Calculated properties

| crystal | system | method | remark | result |
|---|---|---|---|---|
| (0001)-oriented beta-Si3N4 with surface concentrations of 6.0 NH2/nm2 and 6.0 NH/nm2 | reaction N-H* + As(NMe2)3 → N-As(NMe2)2* + HNMe2 (first ligand exchange), computational cell spanning 1.50 nm^2 | transition-state theory on HSE06-D3(BJ)//r²SCAN+rVV10 with a ωB97M-V cluster correction | r2SCAN+rVV10 missed its lab check on barriers | log10 surface reaction rate constant (s⁻¹, from the adsorbed state, 100 °C) -6.8; log10 surface reaction rate constant (s⁻¹, from the adsorbed state, 200 °C) -2.7; log10 surface reaction rate constant (s⁻¹, from the adsorbed state, 300 °C) -0.1; log10 surface reaction rate constant (s⁻¹, from the adsorbed state, 400 °C) 1.8 |
| low quartz SiO2(10-10) with 7.6 vicinal silanols per square nanometre | etch step (*O)2SiF2 + HF(g) + H2O(g) → (*O)SiF3 + *OH + H2O(g) (HF breaking the Si-O back bond, with H2O as the proton's relay; once the site has reacted with 1 HF), lateral cell size: 1.31 nm² | transition-state theory on RPBE//r²SCAN+rVV10 | r2SCAN+rVV10 missed its lab check on barriers; a lower path may exist | log10 of the elementary-step rate constant in s⁻¹ from the adsorbed state at T = 25 °C -20.3; log10 of the elementary-step rate constant in s⁻¹ from the adsorbed state at T = 250 °C -7.0; log10 of the elementary-step rate constant in s⁻¹ from the adsorbed state at T = 600 °C 0.0 |
| otherwise clean Ge(001)-2×1 | reaction Ga(C2H5)2* → GaC2H5* + H* + C2H4(g) (β-hydride elimination; the group's β H atom goes to a surface Ge atom that is three or more bonds from its site) at the two atoms of one dimer (Ge-Ga(C2H5)2 and Ge-H), 2.56 nm² cell | transition-state theory on rev-vdW-DF2//r²SCAN+rVV10 | not checked against measurements; the surface rearranged as it relaxed | log10(k/s⁻¹) at 300 °C 5.5; log10(k/s⁻¹) at 400 °C 6.6; log10(k/s⁻¹) at 500 °C 7.3 |
| hydroxylated α-Al2O3(0001), with 15.3 bridging OH per nm² | reaction OH* + H2O2 → OOH* + H2O (surface group's replacement), computational cell spanning 1.37 nm^2 | transition-state theory on r²SCAN+rVV10 | not checked against measurements; a lower path may exist; the product isn't quite the equation's; the products lie above the transition state | log10 surface reaction rate constant (s⁻¹, from the adsorbed state, 100 °C) -24.9; log10 surface reaction rate constant (s⁻¹, from the adsorbed state, 200 °C) -16.8; log10 surface reaction rate constant (s⁻¹, from the adsorbed state, 300 °C) -11.5; log10 surface reaction rate constant (s⁻¹, from the adsorbed state, 400 °C) -7.8 |